Calculated properties

Formula & Space group & Case & Theory & Remark & Result \\
\hline
SnYCsCl$_6$ & P312 & -2.25% isotropic strain within the (0001) plane & DFT-r2SCAN & - & ε$_∞$ (isotropic average) 2.721; long-wavelength refractive index n$_∞$ averaged over polarisation directions 1.650; Δn (n$_e$ − n$_o$) -0.147 \\
CsH$_2$P & Amm2 & - & r2SCAN+D3(BJ) & - & ε$_∞$ (isotropic average) 3.622; long-wavelength refractive index n$_∞$ averaged over polarisation directions 1.903 \\
Ac$_2$Cs$_2$Se$_3$S & Pm & - & DFT-r2SCAN & - & ε$_∞$ (isotropic average) 4.370; long-wavelength refractive index n$_∞$ averaged over polarisation directions 2.091 \\
MgHfIrTl & F-43m & - & DFT-PBEsol & doubtful & ε$_∞$ (isotropic average) 21.82; long-wavelength refractive index n$_∞$ averaged over polarisation directions 4.671 \\
CdSrBaTeO$_6$ & Cm & fixed BaSrZnTeO$_6$ cell & DFT-PBEsol & - & ε$_∞$ (isotropic average) 4.426; long-wavelength refractive index n$_∞$ averaged over polarisation directions 2.104 \\
NaKTeBrCl$_5$ & P1 & - & DFT-PBEsol & - & ε$_∞$ (isotropic average) 3.093; long-wavelength refractive index n$_∞$ averaged over polarisation directions 1.759 \\
ZnHgCd$_2$S$_4$ & Pmm2 & - & DFT-PBEsol & doubtful & ε$_∞$ (isotropic average) 7.416; long-wavelength refractive index n$_∞$ averaged over polarisation directions 2.723 \\
CaGe$_4$O$_9$ & C2 & -0.5% isotropic strain within the (010) plane & r2SCAN+D3(BJ)-ATM & - & ε$_∞$ (isotropic average) 3.272; long-wavelength refractive index n$_∞$ averaged over polarisation directions 1.809 \\
AgYS$_2$ & P2/m & - & DFT-PBEsol & - & ε$_∞$ (isotropic average) 7.408; long-wavelength refractive index n$_∞$ averaged over polarisation directions 2.722 \\
IrCa$_2$H$_5$ & I4mm & - & SOGGA & doubtful & ε$_∞$ (isotropic average) 7.378; long-wavelength refractive index n$_∞$ averaged over polarisation directions 2.716 \\
ordered Mg$_{0.5}$Cd$_{0.5}$Te & Pmn2$_1$ & - & DFT-PBEsol & - & ε$_∞$ (isotropic average) 6.863; long-wavelength refractive index n$_∞$ averaged over polarisation directions 2.620 \\
GaAl2P2Sb & I-4m2 & - & DFT-PBEsol & doubtful & ε$_∞$ (isotropic average) 10.96; lattice thermal conductivity at 300 K, averaged over x, y and z 22.89 W/m-K; in-plane (⊥ c) lattice thermal conductivity at 300 K 26.61 W/m-K; direction-averaged lattice contribution to the thermal conductivity at 300 K with every element isotopically pure 23.45 W/m-K; long-wavelength refractive index n$_∞$ averaged over polarisation directions 3.311 \\
KRb3Pd2H4 & Amm2 & - & DFT-PBEsol & doubtful & ε$_∞$ (isotropic average) 5.478; long-wavelength refractive index n$_∞$ averaged over polarisation directions 2.341 \\
ZnCd$_4$Mg$_2$Te$_7$ & R3m & - & DFT-PBEsol & doubtful & ε$_∞$ (isotropic average) 7.863; lattice thermal conductivity at 300 K, averaged over x, y and z 3.893 W/m-K; in-plane (⊥ c) lattice thermal conductivity at 300 K 4.151 W/m-K; lattice thermal conductivity κ$_L$ along c at 300 K 3.377 W/m-K; direction-averaged lattice contribution to the thermal conductivity at 300 K with every element isotopically pure 3.960 W/m-K; long-wavelength refractive index n$_∞$ averaged over polarisation directions 2.804 \\
Li2IBr & I-42d & - & DFT (LDA) & - & ε$_∞$ (isotropic average) 3.066; long-wavelength refractive index n$_∞$ averaged over polarisation directions 1.751; Δn (n$_e$ − n$_o$) 0.003 \\
RbNaTeI6 & P312 & - & DFT-PBEsol & - & ε$_∞$ (isotropic average) 4.230; long-wavelength refractive index n$_∞$ averaged over polarisation directions 2.057 \\
CdSnO$_3$ (cadmium metastannate) & Cmcm & - & N12 & doubtful & ε$_∞$ (isotropic average) 5.207; long-wavelength refractive index n$_∞$ averaged over polarisation directions 2.282 \\
CsAuF$_6$ (cesium hexafluoroaurate) & R$\bar{3}$ & - & GAM & - & ε$_∞$ (isotropic average) 2.536; long-wavelength refractive index n$_∞$ averaged over polarisation directions 1.592; Δn (n$_e$ − n$_o$) 0.008 \\
Sn$_2$BaTe$_3$ & P$\bar{3}$m1 & - & DFT-PBEsol & doubtful & ε$_∞$ (isotropic average) 17.40; lattice thermal conductivity at 300 K, averaged over x, y and z 1.544 W/m-K; in-plane (⊥ c) lattice thermal conductivity at 300 K 1.481 W/m-K; lattice thermal conductivity κ$_L$ along c at 300 K 1.670 W/m-K; direction-averaged lattice contribution to the thermal conductivity at 300 K with every element isotopically pure 1.554 W/m-K; long-wavelength refractive index n$_∞$ averaged over polarisation directions 4.172 \\
Ca$_4$Sr$_2$Te$_5$Se & C2/m & - & DFT-PBEsol & - & ε$_∞$ (isotropic average) 6.540; long-wavelength refractive index n$_∞$ averaged over polarisation directions 2.557 \\
ZnBeS$_2$ & Cm & - & SG4 & - & ε$_∞$ (isotropic average) 5.741; long-wavelength refractive index n$_∞$ averaged over polarisation directions 2.396 \\
YGa2AlN4 & I-4 & - & GAM & - & ε$_∞$ (isotropic average) 5.855; long-wavelength refractive index n$_∞$ averaged over polarisation directions 2.420; Δn (n$_e$ − n$_o$) 0.017 \\
NaIBr2 & C2/m & - & EV93 & - & ε$_∞$ (isotropic average) 3.525; long-wavelength refractive index n$_∞$ averaged over polarisation directions 1.877 \\
K$_4$H$_2$SeSI$_2$ & Pm & - & r2SCAN+D3(BJ)-ATM & - & ε$_∞$ (isotropic average) 2.817; long-wavelength refractive index n$_∞$ averaged over polarisation directions 1.679 \\
Cd$_5$MgS$_2$Te$_4$ & P3m1 & - & r2SCAN+D3(BJ)-ATM & doubtful & ε$_∞$ (isotropic average) 6.494; long-wavelength refractive index n$_∞$ averaged over polarisation directions 2.548 \\
MgCd2SeTe2 & Imm2 & - & DFT-r2SCAN & - & ε$_∞$ (isotropic average) 6.287; long-wavelength refractive index n$_∞$ averaged over polarisation directions 2.507 \\
SnCdK$_2$S$_4$ & I$\bar{4}$2m & 3 GPa & r2SCAN+D3(BJ)-ATM & - & ε$_∞$ (isotropic average) 4.820; long-wavelength refractive index n$_∞$ averaged over polarisation directions 2.196; Δn (n$_e$ − n$_o$) 0.273 \\
LaSr$_2$NaSe$_4$ & P2/m & (001)-plane biaxial strain: -1.5%, cell clamped out of plane & r2SCAN+D3(BJ) & - & ε$_∞$ (isotropic average) 5.179; long-wavelength refractive index n$_∞$ averaged over polarisation directions 2.276 \\
Fr$_2$AsOCl$_3$F$_2$ & Cm & - & DFT-r2SCAN & - & ε$_∞$ (isotropic average) 2.570; long-wavelength refractive index n$_∞$ averaged over polarisation directions 1.603 \\
KCsSb$_2$SSe$_3$ & P1 & -2.25% isotropic strain within the (001) plane & r2SCAN+D3(BJ)-ATM & - & ε$_∞$ (isotropic average) 5.294; long-wavelength refractive index n$_∞$ averaged over polarisation directions 2.301 \\
SnTlScBr$_6$ & P312 & -1.5% [1$\bar{1}$00] uniaxial strain & DFT-PBEsol & - & ε$_∞$ (isotropic average) 4.693; long-wavelength refractive index n$_∞$ averaged over polarisation directions 2.166 \\
IrKTe$_2$ & P$\bar{3}$m1 & - & DFT-PBEsol & doubtful & ε$_∞$ (isotropic average) 12.72; long-wavelength refractive index n$_∞$ averaged over polarisation directions 3.566 \\